Formula, Space group, Case, Functional, Remark, Result
Cd3S2Te, Cm, Cm order, PBEsol, doubtful: it relaxed to a cell whose proportions differ from the given one's by over 8%, cell volume per atom 27.7 A^3/atom
PdFeBaP2, "F222, No. 22", -, r2SCAN, -, E_f -0.84 eV atom⁻¹
Zn3SnSi2O8, C2/m, -, SCAN, doubtful: it includes the strain energy of another functional's geometry, E_f -2.00 eV atom⁻¹
SnGa2Sr3Ge, "Imm2, No. 44", -, PET-OMat-S (machine-learned potential), without LO-TO splitting, ω_max(Γ) 236 cm^-1
GaIn3BSb5, "R3m, No. 160", -, v2-sregTM, -, density of states N(E) averaged over approximately EF ± 0.2 eV 0.073 states/eV per atom
CCl3F3Si, "C2/m, No. 12", "under uniaxial strain of +2.4% in the [100] direction, other dimensions fixed", r2SCAN+D3(BJ)-ATM, doubtful, hole effective mass mh* harmonically averaged over directions 2.781 m₀
Zr4GeCdC2, P-6m2, -, PET-MAD-S 1.6 (machine-learned potential), -, incompressibility 118 GPa
Ti3Br2Cl4, "P3m1, No. 156", -, r2SCAN+D3(BJ), -, cell volume per atom 20.6 A^3/atom
PbGeTeO6, "P312, No. 149", -, PBEsol, -, hole effective mass mh* harmonically averaged over directions 0.649 m₀; Hill shear modulus 50.98 GPa; modulus of elasticity (Hill average) 132.6 GPa; elastic modulus C11 242.5 GPa; elastic modulus C12 110.9 GPa
Sn2SrTe3, "P-3m1, No. 164", -, PBEsol, -, Debye temperature from elastic constants 212.2 K
AlInV4C2, "P-6m2, No. 187", -, PET-OMat-S (machine-learned potential), -, lowest zone-centre optic mode frequency (negative when imaginary) 88.16 cm^-1
Hg3SSe2, "P3m1, No. 156", -2% [0001] uniaxial strain, Stillinger-Weber (force field), -, cell volume per atom 26.9 A^3/atom
Al4Co5, "I4/mmm, No. 139", -1.5% isotropic strain within the (001) plane, r2SCAN, -, net spin moment 0.53 Bohr magnetons per atom
Mg2OS, I-42d, -, r2SCAN, -, crystal density 2.463 g/cm³; nearest-neighbor distance averaged over all atoms 2.110 angstrom; a-axis length 5.193 angstrom; c 9.666 angstrom; mean Mg-site bond distance (CN = 2) 2.002 angstrom
Hf3SiO, "Cmcm, No. 63", -, r2SCAN, -, cell volume per atom 15.7 A^3/atom
Al4BN4As, "R3m, No. 160", -, HSE06, -, density of states N(E) averaged over approximately EF ± 0.2 eV 0.082 states/eV per atom